Simulation summary

crystal, theory, shear modulus [GPa], Young's modulus [GPa]
CrVO4-type titanium orthosilicate, r2SCAN meta-GGA, 84, 207